Computed values

formula & space group & case & theory & result \\
\hline
HfSi$_2$CGe$_2$ & P3m1 & - & DFT-PBEsol & DOS within ~0.2 eV of E$_F$ 0.409 states/eV per atom \\
rock-salt TiN & Fm-3m & +1.5% uniaxial strain along [111] & DFT (LDA) & DOS within ~0.2 eV of E$_F$ 0.401 states/eV per atom; average Fermi velocity 7.280 10⁵ m/s; strain energy E$_s$ 2.805 meV per atom; σ$_{uniaxial}$ (tensile > 0) 6.720 GPa \\
Ni3Pd3Sn2 & Pmm2 & - & DFT-PBE & DOS within ~0.2 eV of E$_F$ 0.623 states/eV per atom \\
vanadium nitride (VN) & Fm-3m & - & DFT-PBEsol & DOS within ~0.2 eV of E$_F$ 0.820 states/eV per atom; average Fermi velocity 4.521 10⁵ m/s \\